Simulation summary

formula	symmetry	system	method	typical spacing from one niobium atom to the closest other niobium atom [angstrom]	typical nearest-neighbor distance from Nb to Al [angstrom]	typical spacing from one aluminum atom to the closest other aluminum atom [angstrom]
Al3Nb	I4/mmm	antisite disorder, D022 structure, long-range order parameter 0.89, where 1 is ordered and 0 random	PBEsol	3.80	2.71	2.71